Task: estimate the PET-OMAD-S (machine-learned potential) result for Ge5Si (Imm2).
Answer: average volume per atom 22 Å³/atom